Simulation summary

rhombohedral ordered PbS0.25Se0.25Te0.5 [R-3m, No. 166] / v2-sregTM (remark: doubtful) / hole eff. mass (directional harmonic avg.) 0.144 m_0
InSnI<sub>2</sub>Br [Cm] / DFT-LDA (remark: doubtful: it relaxed to a cell whose proportions differ from the given one's by over 8%) / hole eff. mass (directional harmonic avg.) 0.317 m_0
CsBe<sub>4</sub>As<sub>3</sub> [P4/mmm] / mBJ / hole eff. mass (directional harmonic avg.) 0.338 m_0
MgBe2Se2S [Cc] / DFT (PBEsol) / hole eff. mass (directional harmonic avg.) 0.471 m_0 / G<sub>H</sub> 34.72 GPa / VRH Young's modulus 89.56 GPa / highest phonon frequency at q = 0 for the cell used in the calculation 548.2 cm⁻¹ / mixing enthalpy with respect to Cc MgBe<sub>2</sub>Se<sub>3</sub> and Cc MgBe<sub>2</sub>S<sub>3</sub> -6.951 meV per atom / Poisson's ratio from the Hill-averaged bulk and shear moduli 0.290
CsKSb2SSe3 [P1] / DFT (PBEsol) (remark: doubtful) / hole eff. mass (directional harmonic avg.) 3.431 m_0
triclinic GaPS2TeSe [P1, No. 1] / SCAN+rVV10 / hole eff. mass (directional harmonic avg.) 0.623 m_0
BeZn<sub>3</sub>STe<sub>3</sub> [R3m] / optB88-vdW / hole eff. mass (directional harmonic avg.) 0.226 m_0
BaAu2SiTe3Se [Cm] / rev-vdW-DF2 (remark: doubtful: the gap is so narrow that the bands may be inverted) / hole eff. mass (directional harmonic avg.) 0.511 m_0
Cu<sub>2</sub>ZnGeTeSe<sub>3</sub> [P1] / r2SCAN meta-GGA (remark: doubtful: the gap is so narrow that the bands may be inverted) / hole eff. mass (directional harmonic avg.) 0.151 m_0
Rb<sub>2</sub>TaSCl<sub>5</sub> [I4mm] / rev-vdW-DF2 (remark: doubtful) / hole eff. mass (directional harmonic avg.) 1.562 m_0
SrInP [P3m1] / WC / hole eff. mass (directional harmonic avg.) 0.246 m_0
CsSnO<sub>6</sub>I [P312] / r2SCAN meta-GGA / hole eff. mass (directional harmonic avg.) 3.523 m_0